Calculations on N in an interstitial position in monoclinic hafnia (space group P2_1/c) (charge 0, spin 1/2, about C1 symmetry, nucleus: O with 3 Hf at 2.04 to 2.16 Å, 2.5 Å from the atom with the most spin) with DFT-HSE06 yield a net p spin on the atom (in its PAW sphere) of 0.044 electrons.
With optB88-vdW//rev-vdW-DF2, we obtain for CH3C(O)2CHC(CH3)O adsorbed on Ru(10-15) (remark: the same calculation in rev-vdW-DF2 missed its lab check) a formation energy (against CH4(g), H2O(g) and H2(g)) of 2.92 eV.